When the reaction [C2H3O]* + Ru(EtCp)2 → EtCp* + [C2H3O]Ru(EtCp)* (Ru(EtCp)2 = bis(ethylcyclopentadienyl)ruthenium) at a full inhibitor layer of acetic acid (bound by AcOH → C2H3O* + O* + ½ H2; 3.9 per nm²) on bare Mo(110) (1.54 nm² cell) is calculated with r2SCAN+rVV10 (remark: an unconfirmed saddle; its electronic state is in doubt), the Bader partial charge on the reacting Mo atom in the transition-state structure is 0.64 e, the Bader partial charge on the reacting O atom in the transition-state structure is -1.16 e and the Bader partial charge on the reacting Ru atom in the transition-state structure is 0.35 e.

We ran scalar-relativistic MP2 on a free pair of neutral aluminum and tantalum atoms (lowest electronic state found, relative to the separate atoms) (remark: not checked against measurements; lacks spin-orbit coupling, which matters here) and found that its energy relative to the separated atoms at R = 1.5 Å is 13.40 eV, its energy relative to the separated atoms at R = 1.6 Å is 8.701 eV, its energy relative to the separated atoms at R = 1.8 Å is 3.232 eV, its energy relative to the separated atoms at R = 2.2 Å is -1.038 eV and its energy relative to the separated atoms at R = 2.4 Å is -1.520 eV.

When a Zn atom (bonded to 4 O at 1.92 to 2.04 Å) in a-InGaZnO4 (cooling rate 270 K/ps) (defect-free, quenched sample 6) is calculated with r2SCAN (remark: such values missed their lab check; a learned potential made the glass), the ⁶⁷Zn NQCC (C_Q) is 29.5 MHz and the EFG asymmetry parameter η is 0.18.

We ran r2SCAN + a Boltzmann size-effect model on ScCo2Si2 [I4/mmm] (averaged over orientations, single crystal with fully diffuse surfaces) (remark: not checked against measurements; its bulk resistivity comes from a calculation that missed its lab check) and found that its 295 K resistivity of a 5 nm-thick film is 30.6 micro-ohm cm, its 295 K resistivity of a 10 nm-thick film is 23.2 micro-ohm cm, its 295 K resistivity of a 20 nm-thick film is 19.2 micro-ohm cm and its 295 K resistivity of a 50 nm-thick film is 16.8 micro-ohm cm.

We ran PBE0-D3(BJ)/SMD//B3LYP-D4 on the aqueous cleavage of the Si-O bond of SiF3-OSO2OH (a cluster model of SiO2 in sulfuric acid) by water (helped by H3PO4) (3 further explicit waters, etchant at 1 mol/L, associative path) (remark: this method missed its lab check) and found that its Gibbs free energy of association of the separated reactants into the reactant complex at 25 °C is -53.3 kJ/mol, its relative Gibbs energy of TS1 (Si-O formation, 25 °C, separated reactants taken as zero) is -35.3 kJ/mol, its ΔG(INT1, adduct) at 25 °C relative to separated reactants is -59.6 kJ/mol, its Gibbs free energy of TS2 (Si–O bond formation) relative to the separated reactants at 25 °C is -28.3 kJ/mol, its Gibbs energy ΔG of the 2nd intermediate (addition complex) relative to the infinitely separated reactants at 25 °C is -59.7 kJ/mol and its G(INT3, adduct) − G(separated reactants) at 25 °C is -46.0 kJ/mol.

We ran r2SCAN-D4//ωB97X-D3(BJ) on the gas-phase dissociative electron attachment e⁻ + Si(NMe2)3(OiPr) → Si(NMe2)3 + OiPr⁻ (remark: not checked against measurements) and found that its thermochemical threshold E_th(0 K) is 3.22 eV.

We ran HSE06 + Boltzmann transport with a constant relaxation time on Ru3Sn7 [Im-3m] (r2SCAN structure) (remark: the same calculation in r2SCAN missed its lab check on Hall coefficients for a constant mean free path) and found that its weak-field ordinary Hall coefficient at 295 K is 8.67 ×10⁻¹⁰ m³/C.

When gaseous Mn(iPr-amd) (name: (N,N'-diisopropylacetamidinato)manganese) is calculated with r2SCAN-D4//ωB97X-D3(BJ) (remark: the quintet is spin-contaminated, so the true gap may differ much), the E_el(quintet) − E_el(septet) is 0.73 eV.

We ran r2SCAN+rVV10 on Si(100)-(2×1), with one Cl on each dimer atom, after replacing 0.8 Cl per nm² by F (1.18 nm² cell) (remark: from a provisional projection) and found that its average F–Si ICOHP of added F bonded to 1 Si is -8.15 eV and its ICOBI bond index of the F–Si bonds, averaged over added F with Si coordination number 1 is 0.67.

When the 180° DW on (31-40) in wurtzite-type MgSe (an IDB* with a kink every 3½ cells, whose step moves those kinks) is calculated with HSE06 on r2SCAN+rVV10 geometries (remark: not checked against measurements; small changes of the gap are unreliable), the theoretical E_gap (of a single domain, on the supercell's k-mesh) is 3.62 eV, the theoretical E_gap (with the walls, on the supercell's k-mesh) is 3.57 eV, the valence band maximum referenced to the monodomain VBM is 0.07 eV and the CBO relative to a single domain is 0.02 eV.

We ran PBEsol on HSE06 geometries on a Cr_Zn center in zinc oxide (charge +2, spin 1, about C3v symmetry, nucleus: Cr with 4 O at 1.78 to 1.79 Å, part of the defect and with the most spin) and found that its spin-up minus spin-down electron count in the atom's Voronoi cell is 1.782 electrons.

We ran PBE0-D3(BJ)//ωB97X-D3(BJ) on the reaction YCl2(NCO)(g) + e⁻ → YCl2⁺(g) + NCO(g) + 2e⁻ (remark: not checked against measurements) and found that its thermochemical threshold E_th(0 K) is 11.81 eV.